DFT results

Crystal & Space group & Case & Theory & Remark & Result \\
\hline
RuPdAl2 & Cmmm & - & r2SCAN meta-GGA & - & density of states within about 0.4 eV of the Fermi level 0.217 states/eV per atom \\
trigonal Nb$_{6}$C$_{5}$N & P-31m, #162 & point defect V$_{\mathrm{C}}^{0}$ (site 1 of 3), 36-atom simulation cell, with respect to the elemental phases & optB88-vdW & doubtful: it includes the strain energy of another functional's geometry & formation energy 0.5 eV \\
(11-20) NiAs-type IrSb surface & - & thickness t = 6.0 Å & r2SCAN meta-GGA & - & mean distance to the nearest neighbour 2.624 Å; distance between the film's outermost nuclei 4.029 Å; shortest distance between two atoms 2.588 Å \\
(10-11) rhombohedral InAu$_{2}$Mg$_{4}$ surface & R-3m, #166 & thickness t = 7.9 Å & rev-vdW-DF2 & - & work function 3.6 eV \\
Hf3TiSe8 & P2/m & - & r2SCAN+D3(BJ) & - & lattice constant a 8.886 Å; lattice constant b 3.706 Å; lattice constant c 8.909 Å; β of the conventional cell 92.19 ° \\
orthorhombic AlPO$_{4}$ & Cmcm, #63 & point defect Ge$_{\mathrm{P}}$, site fraction 1/8 & optB88-vdW & - & net spin moment of the cell 1 μB; largest spin moment on one atom 0.276 μB \\
trigonal Al$_{3}$Ni$_{2}$Ru & P-3m1, #164 & point defect V$_{\mathrm{Ni}}^{0}$, simulation box of 36 atoms & MS-PBEl & - & density of states within about 0.4 eV of the Fermi level 0.451 states/eV per atom \\
monoclinic InSiTe$_{3}$ & C2/m, #12 & - & HSE06+D3 & - & volume 32 Å³ per atom \\
tetragonal Cu$_{2}$Nb$_{3}$ & I4/mmm, #139 & point defect Hf$_{\mathrm{Nb}}$ (next to 2 Cu and 12 Nb), site fraction 1/15 & MACE-MPA-0 (machine-learned potential) & - & substitution energy 0.4 eV \\
rhombohedral WMoTl$_{2}$BaO$_{8}$ & R3m, #160 & - & DFT (PBEsol) & - & formation energy -2.1 eV per atom \\
TaAu5 & P4/mmm & (110) surface, 8.2 Å film & DFT-LDA & doubtful: it includes the strain energy of another functional's geometry & surface energy 2.0 J/m² \\
ZrPt2Se6 & P-3m1 & Hf substituting for Zr, 1 in 4 & r2SCAN+D3(BJ) & - & density of states within about 0.4 eV of the Fermi level 0.122 states/eV per atom \\
monoclinic HgCu$_{2}$GeSTe$_{3}$ & Cm, #8 & - & DFT (PBEsol) & - & density of states within about 0.2 eV of the Fermi level 0.070 states/eV per atom \\
rhombohedral TlLiNa$_{2}$Cl$_{6}$ & R3, #146 & - & DD-r2SCANH & - & theoretical gap between filled and empty levels 5.559 eV \\
triclinic Co$_{6}$W$_{3}$Ta & P1, #1 & - & HSE06 hybrid DFT & - & theoretical band gap 0.0 eV \\
cubic Co$_{2}$Nb & Fd-3m, #227 & point defect Ru$_{\mathrm{Nb}}$, site fraction 1/8 & DFT (PBEsol) & - & lattice constant a 6.624 Å; mean distance from the doped site to its 16 nearest neighbours 2.743 Å; change in volume per atom -0.967 % \\
(010) orthorhombic Ca$_{2}$CdAsBi surface & Cmc2$_{1}$, #36 & thickness t = 8.1 Å & HISS & - & theoretical smallest direct gap 1.215 eV \\
MoWS$_{3}$Se & - & two-dimensional (2D) nanosheet & DFT-LDA & - & theoretical widest gap near the Fermi level 1.597 eV; theoretical gap between filled and empty levels 1.597 eV \\
(110) tetragonal Co$_{4}$TaTi$_{5}$ surface & P4/mmm, #123 & thickness t = 6.3 Å & DFT (PBEsol) & - & work function 4.2 eV \\
monoclinic HgCdZn$_{2}$TeSe$_{3}$ & Cm, #8 & - & PBEsol+D3 & doubtful: it includes the strain energy of another functional's geometry & energy of mixing from Zn2CdHgSe4 and Zn2CdHgTe4 in the I-42m structure 9.373 meV/atom \\
B2 AlY & - & point defect Sr$_{\mathrm{Y}}$, site fraction 1/16 & HSE06 hybrid DFT & doubtful & density of states within about 0.4 eV of the Fermi level 0.315 states/eV per atom \\
Cd4HgS4Se & Cm & (010) surface, 4.2 Å film & HSE06 hybrid DFT & - & theoretical smallest direct gap 2.765 eV \\
cubic Pd$_{2}$Li & Fd-3m, #227 & point defect Au$_{\mathrm{Li}}$, site fraction 1/8 & MS-PBEl & doubtful: it includes the strain energy of another functional's geometry & substitution energy 1.1 eV \\
trigonal SnGeSi$_{4}$ & P-3m1, #164 & point defect Si$_{\mathrm{Sn}}^{0}$, simulation box of 36 atoms & optB86b-vdW & - & density of states within about 0.4 eV of the Fermi level 0.103 states/eV per atom \\
monoclinic SnZn$_{8}$Cu$_{4}$ & C2/m, #12 & - & optB86b-vdW & - & density of states within about 0.4 eV of the Fermi level 0.294 states/eV per atom \\
Mg4PdPtH8 & Cmmm & - & r2SCAN meta-GGA & - & volume 9 Å³ per atom \\
(11-20) trigonal LuLi$_{2}$KSb$_{2}$ surface & P-3m1, #164 & thickness t = 6.9 Å & PET-OMAD-S (machine-learned potential) & - & surface energy 0.5 J/m² \\
monoclinic AgGe$_{2}$AsP$_{2}$ & Cc, #9 & - & r2SCAN meta-GGA & - & density 4.958 g/cm³; mean distance to the nearest neighbour 2.379 Å; lattice constant a 6.833 Å; lattice constant b 11.92 Å; lattice constant c 6.742 Å; β of the conventional cell 108.0 ° \\
tetragonal SnSiGe$_{2}$ & P-4m2, #115 & point defect Pb$_{\mathrm{Si}}$ (site 1 of 2), site fraction 1/8 & SevenNet-0 (machine-learned potential) & - & substitution energy 0.7 eV \\
CuHfP2 & P4/nmm & (101) surface, 9.9 Å film & N12 & doubtful: it includes the strain energy of another functional's geometry & surface energy 1.5 J/m² \\
trigonal HfTiCrN$_{3}$ & P3m1, #156 & - & MACE-MPA-0 (machine-learned potential) & not the ground state & shear modulus (Hill average) 115.8 GPa; Young's modulus (Hill average) 300.1 GPa; elastic constant C11 396.7 GPa; elastic constant C12 167.8 GPa; elastic constant C13 166.3 GPa; elastic constant C33 415.3 GPa \\
Np4SO3 & Pm-3m & - & r2SCAN meta-GGA & doubtful & density of states within about 0.4 eV of the Fermi level 0.970 states/eV per atom; spin polarisation near the Fermi level 52.78 % \\